Calculated properties

Compound	Case	Method	Remark	Zero-point contribution to the precursor-state energy (referenced to the gas-phase molecule and pristine glass) [eV]	ΔZPE‡ relative to the separated gas molecule and glass host [eV]	ZPE(products) − ZPE(free reactant molecule) − ZPE(empty glass) [eV]
carbon-doped oxide (SiCOH) with two CH3 for every three Si (amorphous Si27C18O45H54 model)	reaction Si-O + NH3 → Si-NH2 + H-O of one molecule with one Si-O bond, single typical site: bond length 1.61 Å, Si under attack with 4 O neighbors, departing O with 2 Si neighbors and a bond angle of 139°	r2SCAN+rVV10	the glass is a bond-switching model	0.07	0.01	0.08